First-principles data

formula; symmetry; case; theory; remark; result
ordered Hf₀.₅Zr₀.₅O₂; Pc, No. 7; yttrium incorporated on the hafnium sublattice, polar orthorhombic phase, Hf and Zr in alternate (001) planes, charge 0, spin 1/2, about C1 symmetry, nucleus: O with 2 Hf at 2.06 to 2.12 Å and 1 Zr at 2.18 Å, 2.7 Å from the atom with the most spin; r²SCAN on HSE06 geometries; "a lower, rearranged state exists; the defect's images may have set the spin's place; in a test radical the isotropic part was over 25% off the all-electron value"; "isotropic ¹⁷O hyperfine coupling a -9.69 MHz; axial ¹⁷O hyperfine coupling b (A∥ = a + 2b) -10.2 MHz"
bare Al(111); -; ordered monolayer of the thiol C6H6S (R-SH → RS* + ½ H2, R = phenyl), 3.63 molecules per nm², 1 per cell; optB88-vdW on rev-vdW-DF2 geometries; "this kind of calculation missed its lab check; such changes were mostly too negative; noisy by about 0.05 eV; a thicker slab binds a little more weakly"; change in work function on coating -0.53 eV
SiC; P63mc; Cl on C's site at the C core of the basal 90° Shockley partial, 4H polytype, Burgers vector 1/3⟨1-100⟩, line along ⟨11-20⟩, glide plane (0001), core structure: glide set, with the double-period reconstruction, one defect per 12.3 Å of line; r2SCAN meta-GGA; not checked against measurements; "transition level above the bulk valence band (+2/+1, at the core) 1.01 eV; transition level above the bulk valence band (+1/0, at the core) 1.74 eV; transition level above the bulk valence band (0/-1, at the core) 2.08 eV; transition level above the bulk valence band (+3/+2, in the bulk) 1.36 eV; transition level above the bulk valence band (+2/+1, in the bulk) 1.81 eV; transition level above the bulk valence band (+1/0, in the bulk) 2.05 eV"
p(2×1)-O/Mo(110) (0.5 ML, threefold hollow); -; "C atom (in C3H8N; bonded to 3 H and C) of reacted Zr(NEtMe)4 (split into C9H24N3Zr (on Mo and O) and C3H8N (on Mo)), θ = 0.55 nm⁻²"; r²SCAN ΔSCF on r²SCAN+rVV10 geometries; "not checked against measurements; other products may be lower"; "core-level C 1s binding-energy shift (relative to C bonded to 3 H and C in gaseous Zr(NEtMe)4, after adding the adsorbate-free surface's work function) -0.32 eV; initial-state part of the C 1s shift (relative to C bonded to 3 H and C in gaseous Zr(NEtMe)4, after adding the adsorbate-free surface's work function) 1.27 eV; final-state (screening) part of the C 1s shift (relative to C bonded to 3 H and C in gaseous Zr(NEtMe)4, after adding the adsorbate-free surface's work function) -1.59 eV"
O-O-bond-conserving cleavage of the Si-N bond of Si(OH)₂F-NHSiH₃ by anionic HO₂⁻ in water (cluster model of silicon nitride); -; 3 additional explicit water molecules, 1 M etchant, associative mechanism; ωB97M-V/SMD//B3LYP-D4; this method missed its lab check; "electronic energy of the reactant complex relative to the separated reactants -84.7 kJ/mol; electronic energy of the first transition state relative to the separated reactants (Si-O forms) -66.9 kJ/mol; electronic energy of the first intermediate relative to the separated reactants (adduct) -96.1 kJ/mol; electronic energy of the second transition state relative to the separated reactants (H transfer) -52.0 kJ/mol; electronic energy of the second intermediate relative to the separated reactants (adduct) -59.6 kJ/mol; electronic energy of the third transition state relative to the separated reactants (Si-N breaks) -46.0 kJ/mol"
bare β-Ga2O3(010); -; "Cl atom (bonded to Ga of the surface; accepting an H bond from O) of reacted HCl (split into Cl (on Ga) and H (on O)), coverage 0.73 per nm²"; PBEsol ΔSCF on r²SCAN+rVV10 geometries; "not checked against measurements; the surface is metastable, as it has a lower form; other products may be lower"; core-level Cl 2p3/2 binding-energy shift (relative to Cl bonded to H in gaseous HCl) -2.74 eV
gaseous Cr(CO)4(PH3); -; name: tetracarbonyl(phosphine)chromium; B2GP-PLYP-D3(BJ)//ωB97X-D3(BJ); "not checked against measurements; the double hybrid and the other functionals disagree; a ground state's spin is unsure; spin-contaminated; this method's vertical and adiabatic electronic energies are in an impossible order, so at least one is poor"; adiabatic ionization energy 8.63 eV
ordered In₀.₂₅Al₀.₇₅As; P4̄3m, No. 215; zirconium incorporated on the aluminum sublattice, ordered phase of the alloy; r2SCAN meta-GGA; -; Bader charge of the Zr atom (defect charge +1) 1.82 e
reaction Hf(HN(CH3)2)(N(CH3)2)2CpN* → Hf(N(CH3)2)2CpN* + HN(CH3)2* on Hf/N-terminated HfN(100); -; -; harmonic transition-state theory on RPBE//rev-vdW-DF2; the barrier may be far too high, as the path may not begin at the reactant's lowest pose; "log10 of the forward rate constant in s⁻¹ (200 °C) 13.0; log10 of the forward rate constant in s⁻¹ (300 °C) 13.1; log10 of the forward rate constant in s⁻¹ (400 °C) 13.1; log10 of the backward rate constant in s⁻¹ (300 °C, per site at unit coverages) 9.1"
regular Si–O bond near the SiO₂/Al₀.₂₅Ga₀.₇₅N interface on the polar faces; -; 1.6 Å into the amorphous SiO2 from interface 1, the metal face, (0001), of Al0.25Ga0.75N against SiO2, total charge 0, reaction: Si-O + H2O → Si-OH + H-O; r²SCAN + harmonic transition-state theory; "one path at one site in one model; may include a change elsewhere in the stack; only H's modes are counted, with one too many at the saddle; no tunnelling; not checked against measurements"; "kinetic isotope effect on the forward rate, hydrogen over deuterium (at 125 °C) 0.8; kinetic isotope effect on the forward rate, hydrogen over deuterium (at 400 °C) 0.8; kinetic isotope effect on the reverse rate, hydrogen over deuterium (at 125 °C) 0.9; kinetic isotope effect on the reverse rate, hydrogen over deuterium (at 400 °C) 1.0"
Al₂O₃/Al₀.₂₅Ga₀.₇₅N(0001); -; "Al atom (bonded to 1 O at 1.77 Å, 1 F at 1.79 Å and 2 N at 1.86 to 1.89 Å; bonded to the added F; 0.6 Å into the Al0.25Ga0.75N from the interface at the Ga face (0001) of Al0.25Ga0.75N) at an N vacancy with added F (charge 0; 0.6 Å into the Al0.25Ga0.75N from the interface at the Ga face (0001) of Al0.25Ga0.75N) in a stack"; HSE06 ΔSCF; "atoms' shifts narrowly missed their lab check; one small model of the interface; the glass has partly ordered; the frozen core made Al's shifts 12% off in test molecules"; core-level Al 2p binding-energy shift (relative to the mean line inside the Al0.25Ga0.75N without the defect) 1.08 eV
gaseous Zn(SiMe3); -; name: (trimethylsilyl)zinc; binary-encounter-Bethe (BEB) theory on G0W0 levels//ωB97X-D3(BJ); this method missed its lab check; peak total electron-impact ionization cross section 17.2 Å²
zircon-type HfSiO₄; -; titanium incorporated on the hafnium sublattice paired with phosphorus incorporated on the silicon sublattice, charge -2, spin 1/2, about C1 symmetry, nucleus: Hf with 8 O at 2.10 to 2.30 Å, 3.65 Å from the atom with the most spin; r²SCAN on HSE06 geometries; "hardly checked against measurements for such a metal; the isotropic part lacks core polarization"; "isotropic ¹⁷⁷Hf hyperfine coupling a 5.50 MHz; axial ¹⁷⁷Hf hyperfine coupling b (A∥ = a + 2b) 0.36 MHz"
amorphous indium zinc oxide with an atomic In:Zn ratio of 5:1; -; "O atom (bonded to 3 In and 1 Zn; 2.69 Å from the defect) at an O vacancy holding one H (charge +1; as H on metal; the missing O was bonded to 4 In; nearest metals In at 2.0 Å, In at 2.4 Å, In at 2.4 Å, In at 2.9 Å and In at 3.4 Å)"; r2SCAN meta-GGA; "not checked against measurements; a learned potential made the glass; without the cell's charged background, about 0.2 eV higher per unit of positive charge; with the core hole its sign may differ"; "initial-state O 1s binding-energy shift (relative to its element's mean in the defect-free film) 0.60 eV; initial-state O 1s binding-energy shift (relative to the same atom without the defect) 0.34 eV"
interstitial indium near the interface between amorphous Al₂O₃ and the underlying amorphous InGa₃Zn₂O₈; -; a-InGa₃Zn₂O₈, 1.7 Å from interface 1, bonding 5 O (charge +3) / 3 O + 1 Zn (charge +1); HISS; "one site in one model; the glass itself may hold the carrier; includes a wider rearrangement of the stack; not converged with the cell's size; the same calculation in HSE06 missed its lab check"; transition level above valence band of amorphous InGa3Zn2O8 (+3/+1) 3.29 eV
dissociation of adsorbed CH₂CH into adsorbed C₂H₂ and H on Al/Rh-terminated RhAl(110) with 15.8 preadsorbed Al atoms per nm²; -; 1.01 nm² surface supercell; rev-vdW-DF2; "not checked against measurements; the surface itself rearranges"; reaction energy (each species adsorbed separately) 0.24 eV